{"formula": "PtSiS", "sg": "Pca21", "xc": "PBEsol", "harmonic mean of the directional hole effective masses [m0]": 0.389, "shear modulus (VRH average) [GPa]": 89.15, "VRH Young's modulus [GPa]": 226.7, "Poisson's ratio (Voigt–Reuss–Hill average)": 0.272, "longitudinal sound speed in the polycrystalline material [km/s]": 5.673}
{"formula": "Ca4PBiO", "sg": "I4mm", "xc": "PBEsol", "harmonic mean of the directional hole effective masses [m0]": 0.287, "shear modulus (VRH average) [GPa]": 36.61, "VRH Young's modulus [GPa]": 89.20, "C11 [GPa]": 110.8, "C12 [GPa]": 30.91}
{"formula": "TiSi5C6", "sg": "P3m1", "xc": "r²SCAN+D3(BJ)", "harmonic mean of the directional hole effective masses [m0]": 0.854}
{"formula": "RuSbAs", "sg": "Pmn21", "xc": "MS1", "remark": "doubtful", "harmonic mean of the directional hole effective masses [m0]": 0.425}
{"formula": "AgPbSeI", "sg": "R3m", "xc": "r2SCAN", "remark": "doubtful", "harmonic mean of the directional hole effective masses [m0]": 0.438}
{"formula": "ordered PbS0.2Se0.4Te0.4", "sg": "R3m", "xc": "PBEsol", "remark": "doubtful", "harmonic mean of the directional hole effective masses [m0]": 0.111}
{"formula": "MgZn2S3", "sg": "P3m1", "xc": "rSCAN", "harmonic mean of the directional hole effective masses [m0]": 0.488}
{"formula": "half-Heusler ZrRuTe", "xc": "SCAN+rVV10", "harmonic mean of the directional hole effective masses [m0]": 0.669}
{"formula": "Li2LuBiTe4", "sg": "P2/m", "xc": "BEEF-vdW", "harmonic mean of the directional hole effective masses [m0]": 0.303}
{"formula": "Sn3SeS5", "sg": "P3m1", "xc": "r²SCAN+D3(BJ)", "harmonic mean of the directional hole effective masses [m0]": 0.569}
{"formula": "Cs2BaCl2Br2", "sg": "I4/mmm", "xc": "PBEsol", "remark": "doubtful", "harmonic mean of the directional hole effective masses [m0]": 2.214}
{"formula": "Lu3Y2GaN6", "sg": "P-6m2", "xc": "PBEsol", "harmonic mean of the directional hole effective masses [m0]": 0.290, "shear modulus (VRH average) [GPa]": 52.84, "VRH Young's modulus [GPa]": 141.3, "C11 [GPa]": 185.7, "C12 [GPa]": 148.6}
{"formula": "YLu2ScO6", "sg": "P1", "xc": "optB88-vdW", "remark": "doubtful", "harmonic mean of the directional hole effective masses [m0]": 1.628}
{"formula": "CaMgTi2O6", "sg": "R3", "xc": "PBEsol", "remark": "doubtful", "harmonic mean of the directional hole effective masses [m0]": 1.965}
{"formula": "RbNa2BiBr6", "sg": "R3", "xc": "PBEsol", "harmonic mean of the directional hole effective masses [m0]": 2.760, "shear modulus (VRH average) [GPa]": 4.80, "VRH Young's modulus [GPa]": 12.93, "C11 [GPa]": 20.50, "C12 [GPa]": 12.66}
{"formula": "In5As3S3", "sg": "Pmm2", "xc": "r²SCAN+D4", "harmonic mean of the directional hole effective masses [m0]": 0.200}
{"formula": "Ca4H7F", "sg": "P-43m", "xc": "r2SCAN", "harmonic mean of the directional hole effective masses [m0]": 0.404, "shear modulus (VRH average) [GPa]": 35.57, "VRH Young's modulus [GPa]": 86.38, "highest Γ-point phonon frequency of the simulation cell [1/cm]": 1109, "CaF2–CaH2 mixing energy (Fm-3m endmembers as reference) [meV per atom]": 0.023, "Poisson's ratio (Voigt–Reuss–Hill average)": 0.214}
{"formula": "Rb2InGaH4", "sg": "Amm2", "xc": "LDA", "harmonic mean of the directional hole effective masses [m0]": 0.260}
{"formula": "Rb3ClBr2", "sg": "P-3m1", "xc": "TM", "harmonic mean of the directional hole effective masses [m0]": 1.806}
{"formula": "SrSF", "sg": "C2/m", "xc": "LDA", "harmonic mean of the directional hole effective masses [m0]": 1.419, "shear modulus (VRH average) [GPa]": 32.93, "VRH Young's modulus [GPa]": 83.77, "Poisson's ratio (Voigt–Reuss–Hill average)": 0.272, "longitudinal sound speed in the polycrystalline material [km/s]": 5.012}
{"formula": "AgAuSrSnCl6", "sg": "R3", "xc": "PBEsol", "harmonic mean of the directional hole effective masses [m0]": 2.237, "highest Γ-point phonon frequency of the simulation cell [1/cm]": 248.5}
{"formula": "YInSTe", "sg": "R3m", "xc": "WC", "harmonic mean of the directional hole effective masses [m0]": 0.310}
{"formula": "Ca3S2Se", "sg": "P-3m1", "xc": "r2SCAN", "harmonic mean of the directional hole effective masses [m0]": 0.535}
{"formula": "AgAuAl2O4", "sg": "P-6m2", "xc": "PBEsol", "harmonic mean of the directional hole effective masses [m0]": 0.434, "shear modulus (VRH average) [GPa]": 69.31, "VRH Young's modulus [GPa]": 184.5, "C11 [GPa]": 309.9, "C12 [GPa]": 93.13}